DFT results

Calculations on the reaction Cu(P(CH3)3)(Cp)* → Cu(Cp)* + P(CH3)3* on Al-terminated θ-CuAl2(001) precovered with 15.9 Al per nm² (1.83 nm² cell) with rev-vdW-DF2 yield a d_TS(Cu-P), breaking bond of 2.91 Å, a modulus of the imaginary harmonic frequency of the transition structure on a rigid slab of 57 cm^-1 and a ΔZPE‡ (forward) of -0.02 eV.